First-principles data

Within r²SCAN, Sr 3d core-level photoemission in hexagonal Ni9SrP5 (P63/mmc, No. 194) (reference: strontium, in space group 225) is found to have an EB referred to the Fermi level of 133.37 eV, a XPS binding energy shift of -0.83 eV, a core-level shift excluding final-state screening of -1.25 eV and a core-hole screening contribution to the binding energy shift of 0.42 eV.
Within r²SCAN, Fe 2p core-level photoemission in ω-Al7Cu2Fe (reference: LaFePO, in space group 129) is found to have an EB referred to the Fermi level of 706.81 eV, a XPS binding energy shift of 0.01 eV, a core-level shift excluding final-state screening of -0.14 eV and a core-hole screening contribution to the binding energy shift of 0.15 eV.
Fe 2p core-level photoemission in tau4-Al3FeSi2 (Pbcn, No. 60) (reference: LaFePO, in space group 129) was studied in r²SCAN, where its EB referred to the Fermi level equals 707.11 eV, its XPS binding energy shift equals 0.31 eV, its core-level shift excluding final-state screening equals 0.16 eV and its core-hole screening contribution to the binding energy shift equals 0.15 eV.
The Zr 3d core level of Zr2Zn (I4/mmm) (reference: zirconium, in space group 194) was studied in r²SCAN, where its EB referred to the Fermi level equals 178.91 eV, its XPS binding energy shift equals 0.11 eV, its core-level shift excluding final-state screening equals 0.12 eV and its core-hole screening contribution to the binding energy shift equals -0.01 eV.
Fe 2p core-level photoemission in cubic Fe4YbSb12 (Im-3, No. 204) (reference: LaFePO, in space group 129) was studied in r²SCAN, where its EB referred to the Fermi level equals 706.53 eV, its XPS binding energy shift equals -0.27 eV, its core-level shift excluding final-state screening equals -0.08 eV and its core-hole screening contribution to the binding energy shift equals -0.18 eV.
Within HSE06, N 1s core-level photoemission in rock-salt tantalum nitride is found to have an EB referred to the Fermi level of 398.10 eV.
Within r²SCAN, Ni 2p core-level photoemission in hexagonal Cu4NiY (P-6m2, No. 187) (reference: NiAl, in space group 221) is found to have an EB referred to the Fermi level of 852.17 eV, a XPS binding energy shift of -0.63 eV, a core-level shift excluding final-state screening of -0.44 eV and a core-hole screening contribution to the binding energy shift of -0.19 eV.
Within r²SCAN, Al 2p core-level photoemission in orthorhombic AlZr3N (Cmcm, No. 63) (reference: aluminium, in space group 225) is found to have an EB referred to the Fermi level of 71.23 eV, a XPS binding energy shift of -1.47 eV, a core-level shift excluding final-state screening of -1.56 eV and a core-hole screening contribution to the binding energy shift of 0.09 eV.
Sr 3d core-level photoemission in hexagonal Sr5V3O14 (P63/m, No. 176) (reference: strontium, in space group 225) was studied in r²SCAN, where its EB referred to the Fermi level equals 131.86 eV, its XPS binding energy shift equals -2.34 eV, its core-level shift excluding final-state screening equals -3.60 eV and its core-hole screening contribution to the binding energy shift equals 1.27 eV.
Within r²SCAN, Ti 2p core-level photoemission in tetragonal Cu4Ti3 (I4/mmm, No. 139) (reference: titanium, in space group 194) is found to have an EB referred to the Fermi level of 453.92 eV, a XPS binding energy shift of 0.12 eV, a core-level shift excluding final-state screening of 0.06 eV and a core-hole screening contribution to the binding energy shift of 0.06 eV.
Within r²SCAN, O 1s core-level photoemission in tetragonal IrBa2O4 (I4/mmm, No. 139) (reference: IrO2, in space group 136) is found to have an EB referred to the Fermi level of 528.85 eV, a XPS binding energy shift of -1.15 eV, a core-level shift excluding final-state screening of -1.50 eV and a core-hole screening contribution to the binding energy shift of 0.35 eV.
Within r²SCAN, the Co 2p core level of V3Co (Pm-3n) (reference: CoTe2, in space group 164) is found to have an EB referred to the Fermi level of 778.70 eV, a XPS binding energy shift of 0.64 eV, a core-level shift excluding final-state screening of 0.89 eV and a core-hole screening contribution to the binding energy shift of -0.24 eV.
Within r²SCAN, the Ga 2p core level of Ti6Ir7Ga16 (Fm-3m) (reference: gallium, in space group 64) is found to have an EB referred to the Fermi level of 1116.19 eV, a XPS binding energy shift of -0.21 eV, a core-level shift excluding final-state screening of -0.38 eV and a core-hole screening contribution to the binding energy shift of 0.17 eV.
Within r²SCAN, Ca 2p core-level photoemission in orthorhombic HgCa3 (Pnma, No. 62) (reference: calcium, in space group 225) is found to have an EB referred to the Fermi level of 346.01 eV, a XPS binding energy shift of -0.19 eV, a core-level shift excluding final-state screening of -0.20 eV and a core-hole screening contribution to the binding energy shift of 0.02 eV.
The Co 2p core level of Y5Co5Ga (Cmcm) (reference: CoTe2, in space group 164) was studied in r²SCAN, where its EB referred to the Fermi level equals 778.20 eV, its XPS binding energy shift equals 0.14 eV, its core-level shift excluding final-state screening equals 0.50 eV and its core-hole screening contribution to the binding energy shift equals -0.36 eV.
Sr 3d core-level photoemission in tetragonal MnCuSr2O3S (P4/nmm, No. 129) (reference: strontium, in space group 225) was studied in r²SCAN, where its EB referred to the Fermi level equals 132.46 eV, its XPS binding energy shift equals -1.74 eV, its core-level shift excluding final-state screening equals -2.79 eV and its core-hole screening contribution to the binding energy shift equals 1.05 eV.